We ran B3LYP-D4/C-PCM with no outer waters on the [Ti(C6H4O2)2(H2O)2] species in an aqueous medium (distorted octahedral, singlet, ligand bound by 4 phenolic O; ligand, in any protonation state: catecholate) and found that its length of the O–H bond to the most positive H atom is 0.972 angstrom, its ZPE is 587.8 kJ/mol and its coordination number of titanium is 6.
When aqueous [Ca(H2O)9]²⁺ (tricapped trigonal prismatic, singlet) is calculated with B3LYP-D4/C-PCM with no outer waters, the length of the O–H bond to the most positive H atom is 0.970 angstrom, the ZPE is 558.8 kJ/mol and the coordination number of calcium is 9.
We ran B3LYP-D4/C-PCM with no outer waters on the [Ni(C4H4O4)(H2O)5] species in an aqueous medium (octahedral, triplet, ligand bound by 1 carboxyl O; ligand, in any protonation state: succinate) and found that its length of the O–H bond to the most positive H atom is 0.971 angstrom, its ZPE is 545.1 kJ/mol and its coordination number of nickel is 6.
We ran B3LYP-D4/C-PCM with no outer waters on [AlF(OH)(H2O)4]⁺ in aqueous solution (octahedral, singlet) and found that its length of the O–H bond to the most positive H atom is 0.972 angstrom, its ZPE is 304.1 kJ/mol and its coordination number of aluminum is 6.
When the aqueous [Cu(C3H5NO2S)(H2O)]⁻ ion (distorted T-shaped, singlet, ligand bound by 1 amine N and 1 thiol S; ligand, in any protonation state: L-cysteinate) is calculated with B3LYP-D4/C-PCM with no outer waters, the length of the O–H bond to the most positive H atom is 0.971 angstrom, the ZPE is 293.9 kJ/mol and the coordination number of copper is 3.
We ran B3LYP-D4/C-PCM with no outer waters on the aqueous species LaF(H2O)8²⁺ (capped square antiprismatic, singlet) and found that its length of the O–H bond to the most positive H atom is 0.970 angstrom, its ZPE is 496.2 kJ/mol and its coordination number of lanthanum is 9.
When aqueous-phase C9H7NO (singlet, protonated at phenolic O; ligand, in any protonation state: 8-hydroxyquinolinate) is calculated with B3LYP-D4/C-PCM with no outer waters, the length of the O–H bond to the most positive H atom is 0.980 angstrom and the ZPE is 367.7 kJ/mol.
We ran B3LYP-D4/C-PCM with no outer waters on [MoOF4(OH)]²⁻ in aqueous solution (octahedral, doublet) and found that its length of the O–H bond to the most positive H atom is 0.970 angstrom, its ZPE is 60.2 kJ/mol and its coordination number of molybdenum is 6.
We ran B3LYP-D4/C-PCM with no outer waters on the [PtCl2(H2O)2] species in an aqueous medium (square planar, singlet) and found that its length of the O–H bond to the most positive H atom is 0.975 angstrom, its ZPE is 139.2 kJ/mol and its coordination number of platinum is 4.
When the aqueous [AuCl(OH)]⁻ ion (linear, singlet) is calculated with B3LYP-D4/C-PCM with no outer waters, the length of the O–H bond to the most positive H atom is 0.969 angstrom, the ZPE is 34.0 kJ/mol and the coordination number of gold is 2.
We ran B3LYP-D4/C-PCM with no outer waters on the [Ni(C2O4)(H2O)4] species in an aqueous medium (octahedral, triplet, ligand bound by 2 carboxyl O; ligand, in any protonation state: oxalate) and found that its length of the O–H bond to the most positive H atom is 0.971 angstrom, its ZPE is 327.1 kJ/mol and its coordination number of nickel is 6.
We ran B3LYP-D4/C-PCM with no outer waters on aqueous [Ir(OH)6]³⁻ (octahedral, singlet) and found that its length of the O–H bond to the most positive H atom is 0.969 angstrom, its ZPE is 197.0 kJ/mol, its symmetric Ir–L stretch frequency (harmonic) is 472 cm⁻¹ and its coordination number of iridium is 6.
When the [Ag(C6H4N3)(H2O)] species in an aqueous medium (linear, singlet, ligand bound by 1 ring N; ligand, in any protonation state: benzotriazole) is calculated with B3LYP-D4/C-PCM with no outer waters, the length of the O–H bond to the most positive H atom is 0.972 angstrom, the ZPE is 312.9 kJ/mol and the coordination number of silver is 2.
We ran B3LYP-D4/C-PCM with no outer waters on the [Zn(C5H7O2)(OH)(H2O)3] species in an aqueous medium (octahedral, singlet, ligand bound by 2 carbonyl O; ligand, in any protonation state: acetylacetonate) and found that its length of the O–H bond to the most positive H atom is 0.970 angstrom, its ZPE is 509.4 kJ/mol and its coordination number of zinc is 6.
When the aqueous species Ni(C2H3N3)(H2O)5²⁺ (octahedral, triplet, ligand bound by 1 ring N, protonated at ring N; ligand, in any protonation state: 1,2,3-triazole) is calculated with B3LYP-D4/C-PCM with no outer waters (remark: a structure keeps a stray imaginary mode), the length of the O–H bond to the most positive H atom is 0.971 angstrom, the ZPE is 488.6 kJ/mol and the coordination number of nickel is 6.
We ran B3LYP-D4/C-PCM with no outer waters on the aqueous species Co(NH3)3(H2O)3²⁺ (octahedral, quartet) and found that its length of the O–H bond to the most positive H atom is 0.971 angstrom, its ZPE is 490.8 kJ/mol and its coordination number of cobalt is 6.
We ran B3LYP-D4/C-PCM with no outer waters on aqueous C6H8O7 (singlet, protonated at alcohol O and carboxyl O ×3; ligand, in any protonation state: citrate) and found that its length of the O–H bond to the most positive H atom is 0.977 angstrom and its ZPE is 398.0 kJ/mol.
When the aqueous [Cu(C4H3O6)(H2O)3]⁻ ion (square pyramidal, doublet, ligand bound by 1 alcohol O and 1 carboxyl O, protonated at alcohol O; ligand, in any protonation state: L-tartrate) is calculated with B3LYP-D4/C-PCM with no outer waters, the length of the O–H bond to the most positive H atom is 0.972 angstrom, the ZPE is 403.8 kJ/mol and the coordination number of copper is 5.
When aqueous [Cu(CH3O3S)(H2O)5]⁺ (octahedral, doublet, ligand bound by 1 sulfuryl O; ligand, in any protonation state: methanesulfonate) is calculated with B3LYP-D4/C-PCM with no outer waters, the length of the O–H bond to the most positive H atom is 0.973 angstrom, the ZPE is 458.3 kJ/mol and the coordination number of copper is 6.
When [ZnCl(H2O)5]⁺ in aqueous solution (octahedral, singlet) is calculated with B3LYP-D4/C-PCM with no outer waters, the length of the O–H bond to the most positive H atom is 0.971 angstrom, the ZPE is 321.6 kJ/mol and the coordination number of zinc is 6.
We ran B3LYP-D4/C-PCM with no outer waters on the aqueous [Co(C2O4)(OH)(H2O)3]⁻ ion (octahedral, quartet, ligand bound by 2 carboxyl O; ligand, in any protonation state: oxalate) and found that its length of the O–H bond to the most positive H atom is 0.971 angstrom, its ZPE is 289.2 kJ/mol and its coordination number of cobalt is 6.
We ran B3LYP-D4/C-PCM with no outer waters on [Mo(OH)2(H2O)4]⁺ in aqueous solution (octahedral, quartet) and found that its length of the O–H bond to the most positive H atom is 0.973 angstrom, its ZPE is 322.8 kJ/mol and its coordination number of molybdenum is 6.
When aqueous [Ge(C4H3O6)(OH)3]²⁻ (trigonal bipyramidal, singlet, ligand bound by 1 alcohol O and 1 carboxyl O, protonated at alcohol O; ligand, in any protonation state: L-tartrate) is calculated with B3LYP-D4/C-PCM with no outer waters, the length of the O–H bond to the most positive H atom is 0.970 angstrom, the ZPE is 318.1 kJ/mol and the coordination number of germanium is 5.
We ran B3LYP-D4/C-PCM with no outer waters on [TiCl2(H2O)4]⁺ in aqueous solution (octahedral, doublet) and found that its length of the O–H bond to the most positive H atom is 0.972 angstrom, its ZPE is 264.2 kJ/mol and its coordination number of titanium is 6.